DFT results

We ran r2SCAN+rVV10 on monoclinic Pd2GeO6 (space group C2/m) and found that its layer exfoliation energy is 23.8 meV/Å², its exfoliation energy per atom is 61 meV atom⁻¹, its monolayer ionization energy is 8.31 eV and its E_vac − E_CBM (monolayer) is 6.38 eV.

We ran r2SCAN meta-GGA on a random alloy of Mo3Si0.75Ga0.25 (space group Pm-3n) and found that its alloy formation energy relative to the end members is -2.5 meV atom⁻¹, its regular-solution coefficient of the mixing energy is -0.054 eV per shared site, its volumetric mass density is 9.22 g/cm^3 and its volume expansion relative to Vegard's rule is 0.0 %.

We ran r2SCAN+rVV10 on the (0001) rhombohedral BiSb3Te3 surface (space group R-3m) (Te termination above Bi) and found that its surface relaxation Δz of the outer Te atoms (relative to the slab center, outward positive) is 0.01 angstrom.

When the (112) orthorhombic ScAsO4 surface (space group Cmcm) (O termination above O, from the bulk band edges) is calculated with HSE06 hybrid DFT, the E_vac − E_CBM is 3.6 eV.